DFT results

When As1 F3 (space group Ama2) is calculated with r²SCAN+rVV10, the mean atomic volume is 15 Å³/atom.
We ran DFT-PBEsol on SrFeAlTiN2 (space group P21/m) and found that its elastic shear modulus is 50 GPa and its Young's modulus is 133 GPa.